Computed values

Formula  Space group  System  Method  Remark  Incompressibility [GPa]
RhLiSe2  P-3m1  under 4 GPa  vdW-DF-cx  -  88
AuNaTe  P6_3/mmc  -  r2SCAN  -  36
CuCo2  P-3m1  -  MACE-MPA-0 (machine-learned potential)  -  176
Mn2Co2Pd2GaAl  P-4m2  -  PET-OMat-S (machine-learned potential)  -  151
PbHgBeSe4  Aem2  -  MACE-MPA-0 (machine-learned potential)  -  20
Hf3Nb3Ir2  Pmm2  -  PBEsol  -  200
Sn2LiLu  P4/nmm  -  PBEsol  -  54
InAuPd2  P4/mmm  -  PBEsol  -  167
HfTi2C  P6_3/mmc  -  HSE06  -  145
Ge7S2Se2Te3  R-3m  -  MACE-MPA-0 (machine-learned potential)  -  58
CoCu5  P2/m  on the lattice of AlCu5  r2SCAN  -  132
Lu2Pt2In  P4/mbm  on the lattice of Y2Pt2In  SevenNet-0 (machine-learned potential)  -  82
AlCd2NaTe4  I-42m  -  MACE-MPA-0+D3(BJ) (machine-learned potential)  doubtful: it relaxed to a cell whose proportions differ from the given one's by over 8%  22
PdPt2NiSi4  Pm  -  SevenNet-l3i5 (machine-learned potential)  -  159
ZnAu4  I4/mmm  -  MACE-MPA-0 (machine-learned potential)  -  125
BiSbTe  Pnma  with the lattice vectors of BiAsTe  r2SCAN  -  36
SrCrO2  P4/mmm  on the lattice of SrCuO2  r2SCAN  doubtful  147
CuPtW6  P4/mmm  -  MACE-MPA-0 (machine-learned potential)  -  276
SnH3BrClF  Pnma  -  rVV10  -  6
WV2O8  P1  P1 configuration, 75% heteroatomic pairs  PET-OMat-S (machine-learned potential)  -  76
Pd3Mn2Ge  P-3m1  under 6 GPa  HSE06  -  165
TiV4W  F-43m  -  PBEsol  -  206
ZnMg2PbTe4  Pmm2  -  PET-OMat-S (machine-learned potential)  doubtful: the cell is unstable against strain in DFT  31
CdTi2I4  C2/m  -  PBEsol  -  14